DFT results

crystal & space group & functional & result \\
\hline
InRh$_{8}$Sb$_{2}$ & Immm & r2SCAN & resistivity times mean free path along worst axis 24.1 ×10⁻¹⁶ Ω m² \\
GaIn$_{2}$AuBa & I4mm & r2SCAN & resistivity times mean free path along worst axis 20.3 ×10⁻¹⁶ Ω m² \\
TlPd$_{2}$Li$_{4}$Ge & P-4m2 & r2SCAN & resistivity times mean free path along worst axis 13.4 ×10⁻¹⁶ Ω m² \\
InAu$_{4}$Mg$_{2}$La & R-3m & r2SCAN & resistivity times mean free path along worst axis 24.4 ×10⁻¹⁶ Ω m² \\
Ga$_{3}$CuTi$_{2}$ & Cm & r2SCAN & resistivity times mean free path along worst axis 44.8 ×10⁻¹⁶ Ω m² \\
PtPd$_{2}$Ni$_{2}$ & Immm & r2SCAN & resistivity times mean free path along worst axis 11.1 ×10⁻¹⁶ Ω m²; spin polarisation of current 26 % \\
ZrSc$_{3}$S$_{4}$ & P2/c & r2SCAN & resistivity times mean free path along worst axis 17.2 ×10⁻¹⁶ Ω m² \\
Pd$_{6}$BAs$_{2}$ & P2$_{1}$/c & r2SCAN & resistivity times mean free path along worst axis 23.5 ×10⁻¹⁶ Ω m² \\
Ca2YSe3 & Immm & r2SCAN+rVV10 & resistivity times mean free path along worst axis 27.3 ×10⁻¹⁶ Ω m² \\
TiSc & Pmmn & r2SCAN & resistivity times mean free path along worst axis 96.0 ×10⁻¹⁶ Ω m² \\
CrV$_{2}$Ge & P4$_{2}$/mmc & r2SCAN & resistivity times mean free path along worst axis 24.7 ×10⁻¹⁶ Ω m² \\
ZnCuLa$_{2}$As$_{2}$O$_{2}$ & P-4m2 & r2SCAN & resistivity times mean free path along worst axis 146 ×10⁻¹⁶ Ω m² \\